DFT results

According to r2SCAN+rVV10, rs-GaN with 41.7 cation% Sc (0 GPa, Ga28Sc20N48 quasirandom supercell, single configuration) (remark: this method missed its lab check) has an energy difference from the wurtzite phase, E − E_wurtzite of 235.5 meV per formula unit. At the DFT-LDA level, halite-structured Al0.67Sc0.33N with a cation-site Be occupancy of 6.25% and compensating nitrogen vacancies making up 2.08% of the N sublattice (0 GPa, Al29Sc16Be3N47 quasirandom supercell, single configuration) (remark: the same calculation in r2SCAN+rVV10 missed its lab check) shows an energy difference from the wurtzite phase, E − E_wurtzite of 15.4 meV per formula unit. At the r2SCAN meta-GGA level, layered hexagonal Al0.67Sc0.33N doped with 16.7 cat% Y, held flat (0 GPa, Al24Sc16Y8N48 quasirandom supercell, single configuration) (remark: not checked against measurements) shows an energy difference from the wurtzite phase, E − E_wurtzite of 97.7 meV per formula unit. According to HSE06 on r2SCAN+rVV10 geometries, lanthanum-doped zinc blende Al0.83Sc0.17N, 4.17 at.% on the cation sublattice (0 GPa, Al38Sc8La2N48 quasirandom supercell, single configuration) (remark: not checked against measurements) has an energy difference from the wurtzite phase, E − E_wurtzite of 81.6 meV per formula unit. According to DFT-LDA, zinc blende AlN with Lu on 8.33% of the cation sites (stress-free, one quasi-random Al44Lu4N48 cell) (remark: not checked against measurements) has an energy difference from the wurtzite phase, E − E_wurtzite of 55.5 meV per formula unit. At the DFT-LDA level, layered hexagonal (held flat) Al0.75Sc0.25N with Zn on 18.8% of the cation sites and compensating vacancies on 6.25% of the N sites (stress-free, one quasi-random Al27Sc12Zn9N45 cell) (remark: not checked against measurements) shows an energy difference from the wurtzite phase, E − E_wurtzite of 14.8 meV per formula unit. According to r2SCAN+rVV10, rs-AlN with 50 cation% Sc (0 GPa, Al24Sc24N48 quasirandom supercell, single configuration) (remark: this method missed its lab check) has an energy difference from the wurtzite phase, E − E_wurtzite of 10.1 meV per formula unit. According to r2SCAN+rVV10, zinc blende Zn0.67Mg0.33O with Y on 4.17% of the cation sites and compensating vacancies on 2.08% of the cation sites (stress-free, one quasi-random Zn29Mg16Y2O48 cell) (remark: not checked against measurements) has an energy difference from the wurtzite phase, E − E_wurtzite of 43.9 meV per formula unit. At the HSE06 on r2SCAN+rVV10 geometries level, layered hexagonal Al0.83Sc0.17N doped with 4.17 cat% Gd, held flat (0 GPa, Al38Sc8Gd2N48 quasirandom supercell, single configuration) (remark: not checked against measurements) shows an energy difference from the wurtzite phase, E − E_wurtzite of 168.9 meV per formula unit. According to DFT (PBEsol), hexagonal Zn0.67Mg0.33O (layered, basal planes fixed flat) with 4.17% Na cation-site occupancy and a compensating O-site vacancy fraction of 2.08% (0 GPa, Zn30Mg16Na2O47 quasirandom supercell, single configuration) (remark: not checked against measurements) has an energy difference from the wurtzite phase, E − E_wurtzite of 39.4 meV per formula unit. According to DFT (PBEsol), gadolinium-doped zinc blende Al0.67Sc0.33N, 12.5 at.% on the cation sublattice (0 GPa, Al26Sc16Gd6N48 quasirandom supercell, single configuration) (remark: not checked against measurements) has an energy difference from the wurtzite phase, E − E_wurtzite of 135.9 meV per formula unit. According to DFT-LDA, zinc blende GaN with Zn on 2.08% of the cation sites and O on 2.08% of the anion sites (stress-free, one quasi-random Ga47ZnN47O cell) (remark: not checked against measurements) has an energy difference from the wurtzite phase, E − E_wurtzite of 10.9 meV per formula unit.